Computed values

| Compound | System | Method | Remark | Result |
|---|---|---|---|---|
| a-SiO2 with an OH site density of 4.1 sites/nm² | reaction [CH3O3S]* + Ru(EtCp)2 → EtCp* + [CH3O3S]Ru(EtCp) (Ru(EtCp)2 = bis(ethylcyclopentadienyl)ruthenium) at a full inhibitor layer of methanesulfonic acid (bound by MeSO3H + OH* → CH3SO3* + H2O; 3.4 per nm²), less one molecule per cell,, surface cell area 1.45 nm², p = 10 Pa | transition-state theory on r²SCAN+rVV10 | not checked against measurements; from a constrained structure, not a true saddle; one patch of a glass that a learned potential made; the constraint may raise the top; the slab has a lower form; with estimated vibrations | log10 of the net rate per site in s⁻¹ at 150 °C, ignoring competing reactions -40.1; log10 of the net rate per site in s⁻¹ at 250 °C, ignoring competing reactions -33.1; log10 of the net rate per site in s⁻¹ at 350 °C, ignoring competing reactions -28.3 |
| amorphous Al2O3 with 7.2 OH per nm² | reaction O-H* + Mo(NtBu)2(NMe2)2 → O-Mo(NtBu)2(NMe2)* + HNMe2 (Mo(NtBu)2(NMe2)2 = bis(tert-butylimido)bis(dimethylamido)molybdenum) at a full inhibitor layer of (dimethylamino)trimethylsilane (bound by SiMe3(NMe2) + H* → SiC3H9* + C2H7N; 2.7 per nm²), 1.11 nm² cell, gas at 10 Pa | transition-state theory on HSE06-D3(BJ)//r²SCAN+rVV10 | not checked against measurements; crowded by its periodic images; one patch of a glass that a learned potential made; the slab has a lower form; with estimated vibrations | log10 of the net rate per site in s⁻¹ at 150 °C, ignoring competing reactions -31.8; log10 of the net rate per site in s⁻¹ at 250 °C, ignoring competing reactions -26.9; log10 of the net rate per site in s⁻¹ at 350 °C, ignoring competing reactions -23.4 |
| amorphous Si3N4 film surface with NH2 and NH site densities of 4.3 and 4.3 nm⁻², respectively | reaction N-H* + MoF6 → N-MoF5* + HF at a full inhibitor layer of acetic acid (bound by AcOH + NH2* → C2H3O2* + NH3; 4.3 per nm²), less one molecule per cell,, surface cell area 1.16 nm², p = 10 Pa | transition-state theory on r²SCAN+rVV10 | not checked against measurements; its edge-sharing tetrahedra may be unusually reactive; one patch of a glass that a learned potential made; the slab has a lower form; with estimated vibrations | log10 of the net rate per site in s⁻¹ at 250 °C, ignoring competing reactions -3.2; log10 of the net rate per site in s⁻¹ at 400 °C, ignoring competing reactions -2.5; log10 of the net rate per site in s⁻¹ at 550 °C, ignoring competing reactions -2.0 |
| bare W(110) surface | reaction Ta(NtBu)(NMe2)3 → Ta(NtBu)(NMe2)2* + NMe2* (Ta(NtBu)(NMe2)3 = (tert-butylimido)tris(dimethylamido)tantalum) at a full inhibitor layer of aniline (bound by aniline → C6H6N* + ½ H2; 2.0 per nm²), surface cell area 1.48 nm², p = 10 Pa | transition-state theory on optB88-vdW//r²SCAN+rVV10 | not checked against measurements; the product can fall back, so it assumes a further step that takes 1 s; with estimated vibrations | log10 of the net rate per site in s⁻¹ at 150 °C, ignoring competing reactions -3.3; log10 of the net rate per site in s⁻¹ at 250 °C, ignoring competing reactions -6.3; log10 of the net rate per site in s⁻¹ at 350 °C, ignoring competing reactions -8.3 |
| bare TiN(100) | reaction [CH3O]* + Ru(tmm)(CO)3 → [CH3O]Ru(tmm)(CO)2* + CO (Ru(tmm)(CO)3 = tricarbonyl(trimethylenemethane)ruthenium) at a full inhibitor layer of trimethoxy(propyl)silane (bound by Si(nPr)(OMe)3 → SiC5H13O2* + CH3O*; 1.7 per nm²), 1.78 nm² cell, gas at 10 Pa | transition-state theory on r²SCAN+rVV10 | not checked against measurements; from a constrained structure, not a true saddle; its electronic state is in doubt; the constraint may raise the top; the separated products may be too high; with estimated vibrations | log10 of the net rate per site in s⁻¹ at 150 °C, ignoring competing reactions -21.7; log10 of the net rate per site in s⁻¹ at 250 °C, ignoring competing reactions -17.7; log10 of the net rate per site in s⁻¹ at 350 °C, ignoring competing reactions -14.9 |
| bare Cu(111) surface | reaction RuCp2 → C10H9Ru* + H* (by C-H scission; RuCp2 = bis(cyclopentadienyl)ruthenium) at a full inhibitor layer of ethanol (bound by EtOH → C2H5O* + ½ H2; 4.7 per nm²), surface cell area 1.48 nm², p = 10 Pa | transition-state theory on rev-vdW-DF2//r²SCAN+rVV10 | not checked against measurements; an unconfirmed saddle; assumes that the H is carried off; the inhibitors move aside, over an unknown barrier; with estimated vibrations | log10 of the net rate per site in s⁻¹ at 150 °C, ignoring competing reactions -15.2; log10 of the net rate per site in s⁻¹ at 250 °C, ignoring competing reactions -12.2; log10 of the net rate per site in s⁻¹ at 350 °C, ignoring competing reactions -10.2 |
| a-HfO2 with an OH site density of 6.7 sites/nm² | reaction O-H* + HfCp(NMe2)3 → O-Hf(C5H5)(NMe2)2* + HNMe2 (HfCp(NMe2)3 = (cyclopentadienyl)tris(dimethylamido)hafnium) at a full inhibitor layer of 2,2,6,6-tetramethyl-3,5-heptanedione (enol) (bound by Hthd + OH* → C11H19O2* + H2O; 1.7 per nm²), surface cell area 1.19 nm², p = 10 Pa | transition-state theory on HSE06-D3(BJ)//r²SCAN+rVV10 | not checked against measurements; from a constrained structure, not a true saddle; one patch of a glass that a learned potential made; the final products' energy is unknown; with estimated vibrations | log10 of the net rate per site in s⁻¹ at 150 °C, ignoring competing reactions -50.9; log10 of the net rate per site in s⁻¹ at 250 °C, ignoring competing reactions -42.6; log10 of the net rate per site in s⁻¹ at 350 °C, ignoring competing reactions -36.9 |
| bare Ru(0001) surface | reaction Ru(tmm)(CO)3 → Ru(tmm)(CO)2* + CO* (Ru(tmm)(CO)3 = tricarbonyl(trimethylenemethane)ruthenium) at a full inhibitor layer of benzotriazole (bound by benzotriazole → C6H5N3*; 1.9 per nm²), less one molecule per cell,, surface cell area 1.57 nm², p = 10 Pa | transition-state theory on optB88-vdW//r²SCAN+rVV10 | not checked against measurements; the product can fall back, so it assumes a further step that takes 1 s; with estimated vibrations | log10 of the net rate per site in s⁻¹ at 150 °C, ignoring competing reactions 3.2; log10 of the net rate per site in s⁻¹ at 250 °C, ignoring competing reactions 2.6; log10 of the net rate per site in s⁻¹ at 350 °C, ignoring competing reactions 2.2 |
| a-TiO2 with an OH site density of 4.1 sites/nm² | reaction Ru(chd)(CO)3 → Ru(chd)(CO)2* + CO (Ru(chd)(CO)3 = tricarbonyl(1,3-cyclohexadiene)ruthenium), surface cell area 1.46 nm², p = 10 Pa | transition-state theory on rev-vdW-DF2//r²SCAN+rVV10 | this method missed its lab check on sticking probabilities; a lower path may exist; one patch of a glass that a learned potential made | log10 of the net rate per site in s⁻¹ at 150 °C, ignoring competing reactions -12.7; log10 of the net rate per site in s⁻¹ at 250 °C, ignoring competing reactions -10.5; log10 of the net rate per site in s⁻¹ at 350 °C, ignoring competing reactions -8.9; log10 of the net rate per site in s⁻¹ at 450 °C, ignoring competing reactions -7.8 |